Simulation summary

[PET-OMAD-S (machine-learned potential)] HfNbCN (R3m), (11-20) surface, 4.8 Å film: E_surf = 3.16 J m⁻²
[DFT (PBEsol)] ordered Al0.5Ga0.5P (P-4m2), phosphorus-site arsenic (As_P), 1 of 16 replaced: a-axis lattice constant = 3.868 Å, c-axis length = 5.466 Å, average distance from the dopant site to its 4 nearest neighbors = 2.432 Å, volumetric strain based on volume per atom = 0.733 %
[WC] ScInAlGaO6 (R3): mean atomic volume = 10.5 Å³ per atom
[PET-OMAD-S (machine-learned potential)] TaMoSe4 (P-6m2), Te substituting for Se (next to 3 Ta), 1 in 16 (remark: doubtful: it includes the strain energy of another functional's geometry): substitution energy = 0.94 eV